[PBEsol] Sc4Zn3Al (R-3m), (11-20) surface, 7.0 Å film: average DOS within approximately ±0.2 eV of the Fermi level = 0.942 states/eV per atom
[rev-vdW-DF2] Hf4C3N, (110)-cut slab, about 11 Å thick ({100} on the underlying cubic axes), with O for the outermost C: average DOS within approximately ±0.2 eV of the Fermi level = 0.417 states/eV per atom
[PBEsol] (11-20)-oriented AlTi2C surface (R3m), 4.5 Å film: average DOS within approximately ±0.2 eV of the Fermi level = 0.922 states/eV per atom
[r2SCAN+D3(BJ)] (110)-oriented SnRuVTi surface (F-43m), 4.4 Å film: average DOS within approximately ±0.2 eV of the Fermi level = 0.595 states/eV per atom, spin polarisation near the Fermi level = 59.87 %, maximum atom-resolved spin moment = 2.381 μB
[PBEsol] (001)-oriented Mo4W2TaTi2 surface (C2/m), 6.7 Å film: average DOS within approximately ±0.2 eV of the Fermi level = 1.117 states/eV per atom
[HSE06] (110)-oriented PdTa surface (P4/nmm), 4.6 Å film: average DOS within approximately ±0.2 eV of the Fermi level = 0.714 states/eV per atom
[r2SCAN+rVV10] NiCa6As2 (P-62m): average DOS within approximately ±0.2 eV of the Fermi level = 0.563 states/eV per atom
[r2SCAN] (11-20)-oriented Co2Fe2Mn3 surface (R-3m), 4.8 Å film (remark: doubtful): average DOS within approximately ±0.2 eV of the Fermi level = 1.490 states/eV per atom
[AM05] GaAg2BaGe, (100)-cut slab, about 9 Å thick (on the ordered crystal's own axes), with Cu for the outermost Ag: average DOS within approximately ±0.2 eV of the Fermi level = 0.445 states/eV per atom
[PBEsol+D3(BJ)-ATM] La3Ag2Zn, (110) film, about 11 Å thick ({110} on the underlying cubic axes): average DOS within approximately ±0.2 eV of the Fermi level = 1.050 states/eV per atom
[PBEsol] BaPt2In (P63/mmc), (10-10) surface, 8.0 Å film (remark: doubtful): average DOS within approximately ±0.2 eV of the Fermi level = 0.627 states/eV per atom
[r2SCAN] CrTiAs (P-62m): average DOS within approximately ±0.2 eV of the Fermi level = 0.582 states/eV per atom
[v2-sregTM] ReMoS3Se (P2/m), freestanding sheet, 2 layers: average DOS within approximately ±0.2 eV of the Fermi level = 0.518 states/eV per atom
[HSE06] (100)-oriented Ni2Pt4Fe3 surface (C2/m), 3.9 Å film (remark: doubtful: the cells may be in different spin or electronic states, so their differences needn't come from the stated change): average DOS within approximately ±0.2 eV of the Fermi level = 0.266 states/eV per atom, spin polarisation near the Fermi level = -29.50 %
[r2SCAN+D3(BJ)-ATM] Cu8Si (I4/mmm): average DOS within approximately ±0.2 eV of the Fermi level = 0.272 states/eV per atom
[PBEsol] (10-10)-oriented SnCdEu surface (P63mc), 4.2 Å film (remark: doubtful): average DOS within approximately ±0.2 eV of the Fermi level = 1.417 states/eV per atom
[PBEsol] Pt2Ni (I4/mmm), (100) surface, 8.1 Å film: average DOS within approximately ±0.2 eV of the Fermi level = 1.831 states/eV per atom, spin polarisation near the Fermi level = -30.23 %, maximum atom-resolved spin moment = 0.843 μB
[r2SCAN] (100)-oriented YLaSbO2 surface (I4mm), 5.9 Å film: average DOS within approximately ±0.2 eV of the Fermi level = 0.256 states/eV per atom
[HSEsol] Au4PdCa5, (110)-cut slab, about 8 Å thick: average DOS within approximately ±0.2 eV of the Fermi level = 0.463 states/eV per atom
[r2SCAN+SOC] InNbTaC (P-6m2): average DOS within approximately ±0.2 eV of the Fermi level = 0.411 states/eV per atom
[r2SCAN] CoNiCuAl3 (P4mm): average DOS within approximately ±0.2 eV of the Fermi level = 0.282 states/eV per atom, spin polarisation near the Fermi level = 16.42 %, maximum atom-resolved spin moment = 0.661 μB
[HSE06] Ca2RuRhO6 (C2/m): average DOS within approximately ±0.2 eV of the Fermi level = 0.138 states/eV per atom, spin polarisation near the Fermi level = -99.99 %, maximum atom-resolved spin moment = 1.303 μB
[vdW-DF2] PtIr2Ti3, (101)-cut slab, about 11 Å thick ({301} on the underlying tetragonal axes), with Co for the outermost Ir: average DOS within approximately ±0.2 eV of the Fermi level = 0.912 states/eV per atom, spin polarisation near the Fermi level = 2.98 %, maximum atom-resolved spin moment = 0.367 μB
[r2SCAN+SOC] (100)-oriented Pd8Mg surface (I4/mmm), 16.5 Å film: average DOS within approximately ±0.2 eV of the Fermi level = 1.246 states/eV per atom